Simulation summary

When an In atom (bonded to 6 O; 3.71 Å from the defect) at an O vacancy holding one H (charge +1; as H on metal; the missing O was bonded to 1 In, 1 Ga and 2 Zn; nearest metals Ga at 2.0 Å, Zn at 2.2 Å, Zn at 2.4 Å, In at 3.0 Å and Ga at 3.1 Å) in glassy InGaZnO<sub>4</sub> is calculated with HSE06 on r²SCAN geometries (remark: such values missed their lab check, which had only other elements; a learned potential made the glass), the C_Q(¹¹⁵In) is -163 MHz.

When an ordered monolayer of the alcohol C12H26O (R-OH → RO* + H*, R = dodecyl, H* on a surface anion) on clean alpha-Al<sub>2</sub>O<sub>3</sub> (0001) (3.41 × 10¹⁴ molecules/cm², 2 per cell) is calculated with rev-vdW-DF2, the no. of gauche bonds in tails is 0 per cell, the mean count of surface attachment bonds is 1 per molecule and the mean d(O_mol–Al_surf) is 1.72 Å.

We ran RPBE on r²SCAN+rVV10 geometries on one Cd atom on free-standing monolayer graphene with a V2 defect singly H-terminated at all 4 rim sites (remark: not checked against measurements) and found that its through-plane migration barrier across the sheet from the landing site is 4.24 eV.

When adsorbed N* on the (0001) facet of ruthenium (Ru) (P6<sub>3</sub>/mmc) (hcp-hollow adsorption of N at the close-packed B ledge (triangular riser), binding to 1 Ru in the edge row and 2 in the terrace, line density 1/(8.1 Å), unreconstructed (01-19) vicinal face, terraces of mean width 10.5 Å bounded alternately by A and B ledges) is calculated with DFT-PBEsol (remark: converged only to about 0.04 eV), the work-function shift Δφ with respect to the clean surface is 0.05 eV.

We ran r²SCAN ΔSCF on r²SCAN+rVV10 geometries on a C atom (bonded to 3 H and C; one of 3 alike) of gaseous triethylarsine (AsEt3) (isolated gas-phase molecule) (remark: its lab check passed, but lacked some of these elements) and found that its C 1s XPS binding energy on the vacuum scale with single-line experimental calibration is 290.46 eV, its carbon 1s core-electron binding energy shift (ΔCEBE) from C bonded to 4 H in gaseous CH<sub>4</sub> is -0.38 eV, its ΔBE_initial(C 1s) vs. C bonded to 4 H in CH<sub>4</sub>(g) is 0.37 eV and its final-state effect on the C 1s core-electron binding energy shift from C bonded to 4 H in gaseous CH<sub>4</sub> is -0.75 eV.

We ran PBE0-D3(BJ)//ωB97X-D3(BJ) on the polar dissociation of an isolated BCl<sub>2</sub>(OH<sub>2</sub>) molecule to BCl(OH<sub>2</sub>)⁺ and Cl⁻ by electron impact (remark: not checked against measurements) and found that its reaction threshold energy from thermochemistry at 0 K is 7.53 eV.

We ran rev-vdW-DF2//r²SCAN+rVV10 on the reaction MoF6 → MoF5* + F* at a full inhibitor layer of 3-hexyne (bound by hexyne → C6H9* + ½ H2; 3.4 per nm²) on clean W(110) surface (surface cell area 1.48 nm²) (remark: not checked against measurements; from a constrained structure, not a true saddle; its electronic state is in doubt) and found that its transition-state level, with the zero of energy at the separated reactants is -0.39 eV and its ΔE<sub>TS</sub> = E<sub>TS</sub>(with inhibitor) − E<sub>TS</sub>(without inhibitor), best site on each surface is 2.22 eV.

When adsorption system of TaF<sub>5</sub> on hydroxylated ZrO<sub>2</sub>(-111) (monoclinic phase), 4.5 bridging OH nm^-2 (adsorbed as the whole molecule, 0.75 per square nanometre) is calculated with rev-vdW-DF2//r²SCAN+rVV10 (remark: not checked against measurements; counts from the monomer, though the vapour can be largely dimers; a bond of the surface opens), the adsorbate binding energy E<sub>b</sub> (more negative = stronger binding) is -3.11 eV.

We ran DFT-PBEsol on the Σ73 (981)[-111] symmetric tilt grain boundary in bcc Mo (remark: not checked against measurements) and found that its work of separation, W<sub>sep</sub> is 5.02 J/m2.

We ran HSE06 + transition-state theory with a kT/h prefactor on a regular Ge-Ge bond near the Ge(001)/GeO<sub>2</sub> interface (nitrided GeO<sub>2</sub>) (1.1 Å into the Ge from interface 2, total charge +1, reaction: Ge-H-Ge → Ge-Ge + H on a nearby anion) (remark: one path at one site in one model; not checked against measurements) and found that its common logarithm of the forward rate coefficient in s⁻¹, with zero-point correction, at 125 °C is -8.9 and its common logarithm of the forward rate coefficient in s⁻¹, with zero-point correction, at 400 °C is 0.2.

We ran harmonic transition-state theory on RPBE//rev-vdW-DF2 on the elementary step cyclo[C(O)CH<sub>2</sub>CHCHCHCHCH<sub>2</sub>CH]* + O* -> cyclo[C(O)CH<sub>2</sub>CHCHCHCHCHCH]* + OH* on the Cu(111) surface and found that its log10(k<sub>f</sub>/s⁻¹) at 200 °C, per site at unit coverages is 9.5, its log10(k<sub>f</sub>/s⁻¹) at 300 °C, per site at unit coverages is 10.1, its log10(k<sub>f</sub>/s⁻¹) at 400 °C, per site at unit coverages is 10.5 and its log10 of the reverse reaction rate per site in s⁻¹ at unit coverages and 300 °C is 5.7.

We ran r²SCAN with HSE06 band edges on the Mg<sub>Sn</sub> defect in tetragonal rutile tin dioxide (growth conditions chosen to minimise the dopant's formation energy, chemical potentials of -4.89 eV (Mg) and -3.41 eV (Sn) referenced to the elements) (remark: not checked against measurements) and found that its ΔE<sub>f</sub>(q = -1) with the Fermi energy at the VBM is 4.89 eV, its ΔE<sub>f</sub>(q = -2) with the Fermi energy at the VBM is 6.46 eV and its defect formation energy at mid-gap is 3.47 eV.

We ran transition-state theory on HSE06-D3(BJ)//r²SCAN+rVV10 on dimethylbis(methylcyclopentadienyl)hafnium adsorbed on a full inhibitor layer of aniline (bound by aniline + OH* → C6H6N* + H2O; 4.2 per nm²) on amorphous HfO2 with 6.7 OH per nm² (1.19 nm² cell) (remark: not checked against measurements; crowded by its periodic images; one patch of a glass that a learned potential made; with estimated vibrations) and found that its Arrhenius activation energy of molecular desorption at 250 °C is 0.67 eV, its log10 of the rate coefficient for molecular desorption in s⁻¹ at 150 °C is 10.3, its log10 of the rate coefficient for molecular desorption in s⁻¹ at 250 °C is 11.9 and its log10 of the rate coefficient for molecular desorption in s⁻¹ at 350 °C is 12.9.

We ran harmonic transition-state theory on rev-vdW-DF2 on dissociation of adsorbed Ti(CH<sub>3</sub>)Cl into Ti(CH<sub>3</sub>)* and Cl* on Si-terminated C54 TiSi<sub>2</sub>(111) (remark: this method missed its lab check on barriers) and found that its 200 °C forward rate constant, log10(k/s⁻¹) is 5.8, its 300 °C forward rate constant, log10(k/s⁻¹) is 7.2, its 400 °C forward rate constant, log10(k/s⁻¹) is 8.2 and its log10 of the reverse reaction rate per site in s⁻¹ at unit coverages and 300 °C is 10.9.

We ran DFT-r2SCAN on FeB-type YNi (relaxed using the r2SCAN functional, b the shortest axis and a the longest) and found that its specific Sharvin conductance, (111) plane is 0.515 ×10¹⁵ S/m².

When a surface Si atom (bonded to O and 2 C, and to C of the adsorbate; 1.4 Å below the adsorbate-free surface's top heavy atom) beside reacted hexafluorobutadiene (turned into C5H3F6 (with CH3 from the slab, on Si)) on silylated SiO<sub>2</sub> (α-cristobalite, (101) face) with 2.4 –OSi(CH₃)₃ and 2.4 residual OH per nm² (areal coverage of 0.61 per square nanometer) is calculated with HSE06 ΔSCF on r²SCAN+rVV10 geometries (remark: its lab check passed, but had no case like this; one of several forms of this termination; other products may be lower), the Si 2p3/2 binding energy (referenced to the vacuum level of the adsorbate-free surface, calibrated to one measured line) is 106.23 eV and the Si 2p3/2 binding energy shift relative to the substrate peak is -1.64 eV.

We ran HSE06 on r²SCAN+rVV10 geometries on Hf<sub>0.5</sub>Zr<sub>0.5</sub>O<sub>2</sub> in the tetragonal P42/nmc structure with Y replacing 6.25% of the cations, charge-balanced by vacancies on 1.56% of the O sites (epitaxial constraint: polar phase (111), biaxial strain -3%, orientation of lowest energy for this phase, 1 SQS, Hf<sub>15</sub>Zr<sub>15</sub>Y<sub>2</sub>O<sub>63</sub>) (remark: not checked against measurements; the tetragonal cell is distorted, and is tetragonal only on average) and found that its theoretical energy gap (counting any defect levels) is 5.47 eV.

We ran r²SCAN+rVV10 on Ag5 cluster on freestanding monolayer MoS<sub>2</sub> with one in 16 top S atoms missing (most stable cluster geometry obtained, surface reaction not included) (remark: this method missed its lab check) and found that its ΔE per atom relative to bulk metal is 1.05 eV and its E<sub>b</sub> = (E<sub>slab</sub> + n E<sub>atom</sub> − E<sub>cluster</sub>/slab)/n is 2.12 eV.

We ran rev-vdW-DF2 on r²SCAN+rVV10 geometries on one Sb atom on a free-standing 1H-MoSe<sub>2</sub> sheet with an isolated Mo vacancy (remark: the same calculation in r2SCAN+rVV10 missed its lab check) and found that its binding energy at the global-minimum site with respect to the free atom, positive if bound is 4.10 eV and its energy relative to an adatom on the pristine sheet at its deepest site is -3.75 eV.

We ran transition-state theory on rev-vdW-DF2//r²SCAN+rVV10 on the reaction Ru(tmm)(CO)3 → Ru(tmm)(CO)2* + CO* (Ru(tmm)(CO)3 = tricarbonyl(trimethylenemethane)ruthenium) at a full inhibitor layer of ethanol (bound by EtOH → C2H5O* + ½ H2; 4.2 per nm²) on bare Pt(111) (1.67 nm² cell, gas at 10 Pa) (remark: not checked against measurements; from a constrained structure, not a true saddle; the reference layer relaxed to a lower form; the top may be a constrained point on the way into the layer; with estimated vibrations) and found that its log10 of the first-order rate constant for reaction of the adsorbed species, in s⁻¹, at 250 °C is -9.9.

We ran r²SCAN+rVV10 with HSE06 band edges on the Mn<sub>i</sub> defect in indium phosphide (InP) (remark: a lower state may be missing; a further charge may be stable) and found that its most positive thermodynamically stable charge state is 2 e and its lowest stable charge state is 0.00 e.

We ran DFT-r2SCAN on wurtzite GaN with Sc on 12.5% of the cation sites (stress-free, one quasi-random Ga42Sc6N48 cell, uniform polarization reversal through the layered hexagonal structure) (remark: the same calculation in r2SCAN+rVV10 missed its lab check; real films switch at far lower fields) and found that its homogeneous-switching coercive field from the path's steepest slope, forward is 33.7 MV/cm and its intrinsic coercive field from the maximum slope of the switching path, backward is 33.4 MV/cm.

When an antiparallel PtS<sub>2</sub>/H-MoTe<sub>2</sub> heterobilayer with AbA AcB stacking (PtS<sub>2</sub> on top) (atomic planes listed from the bottom, A/B/C for anions, layers strained to share one in-plane unit cell) is calculated with HSE06-D3(BJ) on r²SCAN+rVV10 geometries (remark: not checked against measurements; sensitive to the layer spacing, which this method didn't relax), the total energy relative to the AbA BaC configuration is 161.86 meV per unit cell.

When a free-standing (100) film of 6 cation layers cut from brookite (Pbca) TiO2 (indexed on a 9.2 × 5.4 × 5.1 Å cell, with 1 × (O replaced by 2 F) on each face per 28 Å² cell) is calculated with HSE06 on r²SCAN+rVV10 geometries (remark: this method missed its lab check; the k-mesh can miss a band edge), the mean bulk-based ionization potential (IP) of the top and bottom surfaces is 9.53 eV.

When the reaction N-H* + HfCp(NMe2)3 → N-Hf(C5H5)(NMe2)2* + HNMe2 (HfCp(NMe2)3 = (cyclopentadienyl)tris(dimethylamido)hafnium) at a full inhibitor layer of acetylacetone (enol) (bound by Hacac + NH2* → C5H7O2* + NH3; 3.4 per nm²), less one molecule per cell, on a-Si<sub>3</sub>N<sub>4</sub> surface bearing 4.3 NH<sub>2</sub> groups and 4.3 NH groups per nm² (1.16 nm² surface unit cell, gas-phase pressure of 10 Pa) is calculated with transition-state theory on rev-vdW-DF2//r²SCAN+rVV10 (remark: not checked against measurements; from a constrained structure, not a true saddle; its edge-sharing tetrahedra may be unusually reactive; one patch of a glass that a learned potential made; the slab has a lower form; with estimated vibrations), the log10 of the net rate per site in s⁻¹ at 150 °C, ignoring competing reactions is -23.0, the log10 of the net rate per site in s⁻¹ at 250 °C, ignoring competing reactions is -19.4 and the log10 of the net rate per site in s⁻¹ at 350 °C, ignoring competing reactions is -17.0.

We ran optB88-vdW//rev-vdW-DF2 on CCCC adsorbed on Al/Ir-terminated IrAl(110) (remark: the same calculation in rev-vdW-DF2 missed its lab check) and found that its ΔE<sub>f</sub> [CH<sub>4</sub>(g)/H<sub>2</sub>(g) reference] is 7.80 eV.

We ran DFT (LDA) on the polar Pca2₁ phase of Hf<sub>0.5</sub>Zr<sub>0.5</sub>O<sub>2</sub> with 6.25 cat.% Ge (film orientation (001), biaxial strain -2%, one Hf<sub>15</sub>Zr<sub>15</sub>Ge<sub>2</sub>O<sub>64</sub> SQS, switching path: uniform, via tetragonal) (remark: the same calculation in r2SCAN+rVV10 missed its lab check; real films switch at far lower fields) and found that its homogeneous-switching coercive field from the path's steepest slope, forward is 12.1 MV/cm and its intrinsic coercive field from the maximum slope of the switching path, backward is 10.6 MV/cm.

We ran DFT-r2SCAN on SiC (P63mc) (4H polytype, in uniaxial strain normal to (0001), lateral lattice held) and found that its volumetric strain at a tensile strain of 16.5% is 16.5 % and its volumetric strain at a tensile strain of 18% is 18.0 %.

We ran DFT-r2SCAN on GaAs (F-43m) with S on 1.56% of the As sites (3.4×10²⁰ cm⁻³) (periodic array of neutral dopants, at the undoped r2SCAN lattice, no spin-orbit coupling) (remark: the same calculation in HSE06 missed its lab check) and found that its Burstein–Moss shift ΔE<sub>BM</sub> (undoped host, rigid bands, same electron concentration) is 0.667 eV, its rigid-band conductivity effective mass of the pure host at the same free-electron density is 0.176 m_e and its unscreened plasma energy of the undoped host in the rigid-band approximation at the same electron concentration is 1.64 eV.

We ran r²SCAN+rVV10 on the bcc Mo(110) / one sheet of h-BN / bcc Mo(110) junction (stacking order bottom→top, 7:9:7 surface-cell matching, strains up to 1.3%, each layer's close-packed direction rotated by 6°, then 6°, relative to the one beneath, sheet aligned by its zigzag rows) (remark: an idealized interface; a layer is distorted or partly rebuilt) and found that its areal Bader charge density of the bottom Mo is 2.1 e/nm², its net Bader charge per area of the h-BN is -4.5 e/nm² and its σ<sub>Bader</sub>(Mo, top) is 2.3 e/nm².

When gaseous Ga(SiMe3) (name: (trimethylsilyl)gallium) is calculated with ωB97M-V//ωB97X-D3(BJ) (remark: not checked against measurements), the adiabatic ionization energy (AIE) is 6.48 eV.

When the Li<sub>Ga</sub> defect in monoclinic gallium(III) oxide (global-minimum configuration found for each charge state) is calculated with DFT-r2SCAN (remark: not checked against measurements), the relaxation volume for q = -2, E<sub>F</sub> at the VBM is 3.3 Å³, the relaxation volume of the defect with charge -2, electron chemical potential at the CBM is -11.1 Å³, the dE_f/dε_∥ ((001) biaxial strain, tension positive, charge state -2, E<sub>F</sub> = E<sub>VBM</sub>) is -51 meV/% and the strain sensitivity of the charged-state formation energy at the VBM, q = -2, uniaxial tensile stress along [100], signed per unit tensile strain is -9 meV/%.